First-principles data

formula	system	method	remark	result
Gd-doped polar orthorhombic ZrO2 (Pca2₁) with Gd on 6.25% of cation sites and charge-compensating vacancies on 1.56% of O sites	epitaxially strained to the (111) plane of the polar phase at +2% biaxial strain, in its own lowest-energy orientation, single Zr30Gd2O63 SQS	HSE06 on r²SCAN+rVV10 geometries	not checked against measurements; 4f levels left out	calculated VBM–CBM gap (counting any defect levels) 5.08 eV
zinc blende ZnO with Na on 4.17% of the cation sites and Sc on 4.17% of the cation sites	stress-free, one quasi-random Zn44Na2Sc2O48 cell	HSE06 on r²SCAN+rVV10 geometries	this method missed its lab check	calculated VBM–CBM gap (counting any defect levels) 2.17 eV
w-MgS with a 180° domain wall on (31-40)	stepped IDB* (a kink each 3½ cells), propagating through movement of those kinks, under -3% c-plane biaxial strain	HSE06 on r²SCAN+rVV10 geometries	not checked against measurements; small changes of the gap are unreliable	calculated VBM–CBM gap (of a single domain, on the supercell's k-mesh) 4.63 eV; calculated VBM–CBM gap (with the walls, on the supercell's k-mesh) 4.69 eV; valence band maximum referenced to the monodomain VBM -0.02 eV; conduction band offset relative to a single domain 0.04 eV
Ce-substituted Pca2₁ HfO2, 6.25% of cation sites	uniform cation-plane-crossing switching path through Pbcm (oxygen crosses), (001) film, ε_biax = -1%, one quasirandom Hf30Ce2O64 cell	HSE06 on r²SCAN+rVV10 geometries	-	calculated VBM–CBM gap (at the transition state) 3.94 eV